First-principles data

Task: estimate the G0W0@ωB97X-D3(BJ)//ωB97X-D3(BJ) result for gaseous BiF5 (name: bismuth pentafluoride) (remark: not checked against measurements).
Answer: binding energy of occupied level 2, counted from the highest, with levels of like energy grouped 16.0 eV, binding energy of occupied level 3, counted from the highest, with levels of like energy grouped 16.3 eV, binding energy of occupied level 4, counted from the highest, with levels of like energy grouped 16.6 eV, binding energy of occupied level 5, counted from the highest, with levels of like energy grouped 17.9 eV, binding energy of occupied level 6, counted from the highest, with levels of like energy grouped 22.4 eV and binding energy of occupied level 7, counted from the highest, with levels of like energy grouped 37.0 eV